Simulation summary

clean Cu(110) + 1.4 N/nm², recoil ejection of N from the surface, outward normal impulse on an outermost nitrogen atom bound to the surface via 5 copper neighbors, 0.72 nm² simulation cell at 0 K; RPBE on r2SCAN geometries (remark: the same calculation in r2SCAN missed its lab check on differences between elements' cohesive energies); frozen-geometry removal energy E_rem of neutral N 4.10 eV
an adlayer of OH on Al/Cu-terminated η2-CuAl(001) (axes b < c < a), 1.23 nm² cell; rev-vdW-DF2 (remark: the surface itself rearranges); Φ at 4.1 adsorbates per nm² 4.01 eV; average net Bader charge on each adsorbate at 4.1 nm^-2 -0.89 e; Φ at 6.5 adsorbates per nm² 4.28 eV; average net Bader charge on each adsorbate at 6.5 nm^-2 -0.88 e
amorphous Ga-Zn oxide (Ga:Zn = 1:2), Zn atom (bonded to 4 O at 1.90 to 2.08 Å), defect-free, quenched sample 7; HSE06 on r2SCAN geometries (remark: such values missed their lab check; a learned potential made the glass; the sign means little, as η is near 1); ⁶⁷Zn quadrupolar coupling constant C_Q -16.0 MHz
an extra P atom in amorphous Ta4N, relaxed from the largest voids, mean over sites; r2SCAN (remark: this method missed its lab check; a learned potential made the glass; single hops understate the barrier to diffusion); min E_m (single hop) 2.23 eV; saddle-point solution energy of the lowest-barrier hop vs. bulk P -0.28 eV